Calculated properties

β-Si3N4(0001) surface with 6.0 NH2 and 6.0 NH groups per nm², etch step (*N)2Si(OH)2 + HCOOH(g) → (*N)Si(OCHO)(OH)2 + *NH (HCOOH breaking the Si-N back bond; once the site has reacted with 1 H2O; the site also has a dative bond to *NH2), 1.50 nm² cell / ωB97M-V//r2SCAN+rVV10 (remark: not checked against measurements; other bonds change too) / reaction energy (from the separated reactants to the product, at the best site found) -1.52 eV
OH-terminated amorphous HfO2 (6.7 OH nm⁻²), reaction toluidine → toluidine* (which only swaps a proton with the surface; toluidine = p-toluidine), 1.19 nm² cell / r2SCAN+rVV10 (remark: not checked against measurements; one patch of a glass that a learned potential made; other bonds change too; the step only swaps a proton, and leaves the molecule whole) / reaction energy (from the separated reactants to the adsorbed products) -1.54 eV
the reaction CH2C(CH)C(CH2)CH2* → CH2C(CH2)C(CH)CH* + H* on Ru/Si-terminated CsCl-type RuSi(110) / RPBE//rev-vdW-DF2 (remark: not checked against measurements; the surface itself rearranges) / reaction energy (each species adsorbed separately) 0.01 eV
dissociation step *RuO3(OH) → *RuO3 + *OH on the (0001) facet of Ru / r2SCAN+rVV10//rev-vdW-DF2 (remark: this method puts whole depositions too far uphill) / reaction energy (each species adsorbed separately) -0.37 eV
surface decomposition of HCN* to CH* + N* on the Al termination of Al3Ta(110) / r2SCAN+rVV10//rev-vdW-DF2 (remark: not checked against measurements) / reaction energy (each species adsorbed separately) -0.45 eV
amorphous MoO3, OH coverage 4.1 nm⁻² (native MoOx model), reaction O-H* + Ru(tmm)(CO)3 → O-Ru(CO)3(tmm·H)* (Ru(tmm)(CO)3 = tricarbonyl(trimethylenemethane)ruthenium), 1.46 nm² cell / rev-vdW-DF2//r2SCAN+rVV10 (remark: not checked against measurements; one patch of a glass that a learned potential made) / reaction energy (from the separated reactants to the adsorbed products) -1.12 eV
W–ring bond cleavage in adsorbed W(cyclo[CCHCHCHCH]) on W(110), giving W* and cyclo[CCHCHCHCH]* / optB88-vdW//rev-vdW-DF2 (remark: this method puts whole depositions too far uphill) / reaction energy (each species adsorbed separately) 0.05 eV
reaction Co(acac)* → Co(CH3C(O)CHC(CH2)O)* + H* on Al/Co-terminated CoAl(110), acac: acetylacetonate / r2SCAN+rVV10//rev-vdW-DF2 (remark: this method puts whole depositions too far uphill; the energy of spin polarization is rev-vdW-DF2's; the program warned about an electronic state; the slab's lower magnetic state isn't used) / reaction energy (each species adsorbed separately) -0.34 eV
the reaction CH3C(CH)NH2* → CH3C(C)NH2* + H* on Co(0001) / RPBE//rev-vdW-DF2 (remark: not checked against measurements) / reaction energy (each species adsorbed separately) -0.05 eV
reaction Ni(tmeda)Cl2* + SiCl3* → Ni(tmeda)Cl* + SiCl4* on Ni-terminated δ-Ni2Si(100) (axes b < a < c), tmeda: tetramethylethylenediamine / RPBE//rev-vdW-DF2 (remark: this method puts whole depositions too far uphill) / reaction energy (each species adsorbed separately) 0.09 eV
the reaction Zn(C2H5)* + MoF5* → Zn(C2H5)F* + MoF4* on Mo(110) / rev-vdW-DF2 (remark: this method puts whole depositions too far uphill) / reaction energy (each species adsorbed separately) -0.21 eV
(CH3)3CNH(ads) → CH3C(CH3)NH(ads) + CH3(ads) on mixed-terminated (N/Ti) TiN(100) / rev-vdW-DF2 (remark: not checked against measurements) / reaction energy (each species adsorbed separately) 0.70 eV
bare (100) facet of NiO, etch step F2(g) → 2 F (each on 1 Ni) (F2 breaking its F-F bond), 1.38 nm² cell / rev-vdW-DF2//r2SCAN+rVV10 (remark: not checked against measurements; no Hubbard U) / reaction energy (from the separated reactants to the product) -4.71 eV
surface dissociation step CH3CC* + * → CH2CC* + H* on Ni/Si-terminated NiSi(111) / r2SCAN+rVV10//rev-vdW-DF2 (remark: not checked against measurements) / reaction energy (each species adsorbed separately) -0.50 eV
OH-terminated amorphous Al2O3 (7.2 OH nm⁻²), reaction [C3H4F3S]* + MoCl5 → Cl* + [C3H4F3S]MoCl4 at a full inhibitor layer of CF3C2H4SH (bound by CF3C2H4SH + OH* → C3H4SF3* + H2O; 2.7 per nm²), less one molecule per cell,, 1.11 nm² cell / r2SCAN+rVV10 (remark: not checked against measurements; one patch of a glass that a learned potential made; the slab has a lower form) / reaction energy (from the separated reactants to the separated products) -0.60 eV
AlH2(N(CH3)3)* → AlH2* + N(CH3)3* on Al/Ni-terminated NiAl(110) / RPBE//rev-vdW-DF2 (remark: this method puts whole depositions too far uphill) / reaction energy (each species adsorbed separately) 0.28 eV